| Compound | Symmetry | System | Functional | Remark | Result |
|---|---|---|---|---|---|
| BaZn2O3 | Immm, orthorhombic | - | DFT-LDA | - | calculated VBM–CBM gap 1.68 eV |
| ordered Mg0.2Cd0.8Te0.6S0.4 | Cm, monoclinic | - | r²SCAN | - | hole effective mass (harmonic mean over directions) 0.336 mₑ; maximum zone-centre vibrational frequency of the computational cell 343.8 cm⁻¹; alloy formation enthalpy from the Imm2 parent compounds MgCd4Te5 and MgCd4S5 35.74 meV/atom |
| ordered Hg0.75Zn0.25S0.5Te0.5 | Pmm2, orthorhombic | -2.4% (001) biaxial strain | Stillinger-Weber (force field) | without LO-TO splitting | ω_max(Γ) 422 cm⁻¹ |
| TaW4Ru | P-3m1, trigonal | - | r²SCAN | - | resistivity ρ at 300 K 40.1 uOhm cm |
| SrCaNI | P-3m1 | - | AM05 | without LO-TO splitting | ω_max(Γ) 438 cm⁻¹ |
| Sc3IrGaAl2Ge2 | Amm2 | - | GGA-PBEsol | without LO-TO splitting | ω_max(Γ) 378 cm⁻¹ |
| Ti3In | Pm-3n, cubic | - | r²SCAN | - | resistivity ρ at 300 K 92.9 uOhm cm |
| LuScCu2O2S2 | P4mm | - | r²SCAN | - | lowest optical phonon frequency at Γ (imaginary shown as negative) 32.86 cm⁻¹ |
| ordered K0.2Na0.8F | R-3m, rhombohedral | - | HSE | - | ΔH_f -2.79 eV per atom |
| ordered Li0.2K0.4Rb0.4F | C2/m, monoclinic | - | GGA-PBEsol | - | lowest optical phonon frequency at Γ (imaginary shown as negative) -182.1 cm⁻¹; average high-frequency dielectric constant 2.106; n_avg (long-wavelength limit, mean over directions) 1.451 |
| ZrRuFeSn | F-43m | +2.4% uniaxial strain along [110] | HSEsol | - | lowest optical phonon frequency at Γ (imaginary shown as negative) 187.3 cm⁻¹ |
| Te2Se | R3m | +1.2% biaxial strain in the (0001) plane | r2SCAN+D3(BJ) | - | (0001) out-of-plane strain -1.053 % |